{"formula": "the gas-phase oxidative addition RhCl(PF3) + HF → RhHClF(PF3)", "xc": "r2SCAN-D4//ωB97X-D3(BJ)", "remark": "the same calculation in ωB97M-V missed its lab check on activation energies", "activation enthalpy at 298 K relative to the separated reactants on the triplet surface [kJ mol⁻¹]": 82.5}
{"formula": "aqueous hydrolysis of the silicon model compound Si(OH)3-SiH2SiH3 at the Si-Si bond", "case": "3 further explicit waters, in pure water, associative path", "xc": "r2SCAN-D4/SMD//B3LYP-D4", "remark": "this method missed its lab check; in ωB97M-V/SMD it lies below a neighboring minimum, so is no barrier from that side", "first transition-state free energy referenced to the reactants at infinite separation (silicon–oxygen bond formation, 25 °C) [kJ mol⁻¹]": 50.6}
{"formula": "ferroelectric orthorhombic hafnia", "case": "nearest-neighbor Y_{Hf}–F_{O} pair, in its lowest form at each charge", "xc": "hybrid DFT (HSE06)", "remark": "not checked against measurements", "(−2/0) charge transition level above the VBM [eV]": 5.64, "pressure coefficient of the (0/-2) charge transition level with respect to the valence band edge [meV/GPa]": 14, "pressure dependence of the (0/-2) level depth below EC, d(EC − ET)/dP [meV/GPa]": -5}
{"formula": "zirconium disilicide(001) surface", "sg": "#63", "case": "C49 structure, axes c < a < b, 18.3 Å slab, relaxed in the 1×1 cell, cut between atomic planes 1.83 Å apart, with Zr and Si outermost on both sides, for the outermost Si atom", "xc": "DFT (r2SCAN)", "outward displacement from the ideal bulk position [Å]": 0.13, "magnitude of the lateral shift from the unrelaxed bulk position [Å]": 0.27, "q_Bader [e]": -0.70, "nearest-neighbor Si-Si distance [Å]": 2.35}
{"formula": "the gas-phase dissociation YCp2H → YCp2 + H", "xc": "B2GP-PLYP-D3(BJ)//ωB97X-D3(BJ)", "remark": "not checked against measurements", "bond dissociation energy (BDE) at 0 K [eV]": 3.13}
{"formula": "orthorhombic Hf0.5Zr0.5O2 slab between the (111) surfaces of two TiN electrodes, with a further 5.6 O atoms per square nanometre", "case": "O atom (bonded to 3 Ti at 2.18 to 2.19 Å and 2 Zr at 2.27 to 2.36 Å; 2.9 Å from the defect's centre; 1.3 Å outside the electrode's outer plane that the polarization points away from) at H on O's site (1.2 Å outside the electrode's outer plane that the polarization points away from) in a stack", "xc": "r2SCAN ΔSCF", "remark": "atoms' shifts narrowly missed their lab check; one small model of the interface; the oxide has a head-to-head domain wall; the shift's zero is unsure by a few tenths of an eV", "O 1s core-level shift from the average 3–5.5 Å-from-metal line of undefected orthorhombic Hf0.5Zr0.5O2 [eV]": -0.35}
{"formula": "clean Ru(0001) surface", "case": "band of the antisymmetric W-F stretch of F bonded to Ru and W (one mode per cell) at the reacting site before the step WF4* → WF3* + F* (earlier: WF6 dissociates at its bond to F, then the fragment gives F to the face), 1.0 nm² cell", "xc": "r2SCAN+rVV10", "remark": "not checked against measurements", "IR band intensity per simulation cell (electric field along the surface normal) [km/mol]": 0.0}
{"formula": "reaction Rh(CH3C(O)CHC(CH2)O)(acac)2* → Rh(acac)2* + CH3C(O)CHC(CH2)O* on Rh(111) precovered with 23.5 B per nm²", "case": "1.57 nm² cell, acac: acetylacetonate", "xc": "r2SCAN+rVV10//rev-vdW-DF2", "remark": "the same calculation in rev-vdW-DF2 missed its lab check on clean surfaces' barriers; the surface itself rearranges; the layer rearranges into a higher form than its reference, and a lower one may exist; the layer has a lower arrangement that the search missed; the energy of spin polarization is rev-vdW-DF2's; counts from the reactant's rearranged layer; the search may have missed a lower arrangement of the layer; the slab's lower magnetic state isn't used", "activation barrier for the back reaction starting from separately adsorbed products [eV]": 3.61}